trigonal Hf₂Ta₂CN₃ (space group P-3m1)
functional: r2SCAN meta-GGA
lattice constant a: 3.077 Å
lattice constant c: 10.92 Å

tetragonal Ba₂Pd₄ZnAs₃ (space group P-4m2)
functional: r2SCAN meta-GGA
lattice constant a: 4.519 Å
lattice constant c: 10.24 Å

tetragonal Pd₄Te (space group P-42₁c), (110) surface, 15.2 Å film
functional: HISS
density of states within about 0.2 eV of the Fermi level: 0.467 states/eV per atom

monoclinic Sn₅BiSe₆ (space group C2/m), (010) surface, 6.2 Å film
functional: r2SCAN+SOC
remark: doubtful
work function: 4.22 eV